First-principles data

| Crystal | Space group | Case | Method | Result | observed |
|---|---|---|---|---|---|
| wurtzite CdTe | P63mc | (10-10)-plane biaxial strain: +1.6% | r2SCAN meta-GGA | lattice constant c 7.719 Å; crystallographic density Dx 5.558 g/cm3; mean NN distance 2.845 Å; shortest Cd nearest-neighbour distance 2.845 Å; longest Cd–neighbour distance in the first coordination sphere 2.867 Å; out-of-plane strain normal to (10-10) -1.577 % | unstrained CdTe (wurtzite, P63mc): a = 4.57, c = 7.47 Å (298 K), density = 5.9 g/cm³ (300 K) |
| orthorhombic CdSnSb2 | Fdd2 | - | r2SCAN meta-GGA | V/N 35 Å^3/atom | - |